Simulation summary

monoclinic ScOF (010) surface [P21/c], 5.1 Å film by DFT (r2SCAN) => ionization energy 3.97 eV
Li2O (100) surface [P42/mnm], 10.7 Å film by DFT-LDA => ionization energy 3.52 eV
ScInSe2 (11-20) surface [R3m], 7.6 Å film by DFT (r2SCAN) => ionization energy 4.85 eV
Li3LaAs2, thin (10-10)-oriented layer, about 11 Å thick by hybrid DFT (HSE06) => ionization energy 4.15 eV
Al2S2Se [C2/m], nanosheet, 2 layers by r2SCAN+D3(BJ) => ionization energy 6.18 eV
PbSbO2I, thin (110)-oriented layer, about 11 Å thick (on the ordered crystal's own axes), with Br for the outermost I by rMS-RPBEl => ionization energy 5.73 eV
InSb3Se6 (010) surface [P21/m], 6.1 Å film by hybrid DFT (HSE06) (remark: doubtful) => ionization energy 4.95 eV
Hf2S3Te [C2/m], sheet, 4 layers by HISS+SOC (remark: doubtful: this k-mesh is coarse for a metal) => ionization energy 5.54 eV
LiNbO3-type MgTiO3 (11-20) surface, 5.1 Å film by DFT (PBEsol) => ionization energy 6.72 eV
InGa2TeSe2 [Cm], nanosheet, 1 layer by DFT-LDA (remark: doubtful) => ionization energy 5.35 eV
Cs2PdTeO6 (11-20) surface [P-3m1], 12.8 Å film by DFT (PBEsol) => ionization energy 5.88 eV
Rb5H3Cl2 (100) surface [C2/m], 18.7 Å film by hybrid DFT (HSE06) => ionization energy 3.38 eV
Pb3S2Se [P21/m], (010) surface, 9.0 Å film by hybrid DFT (HSE06) (remark: doubtful: the cells may differ in a second way, such as a distortion that only some of them made, so their differences needn't come from the stated change) => ionization energy 4.75 eV
FrGaS2 (001) surface [C2/c], 5.4 Å film by DFT (r2SCAN) => ionization energy 4.97 eV
In2B2As3Sb [Cm], (010) surface, 7.4 Å film by optB88-vdW => ionization energy 4.75 eV
CsPSSe2 [Immm], (110) surface, 22.7 Å film by DFT-LDA => ionization energy 4.83 eV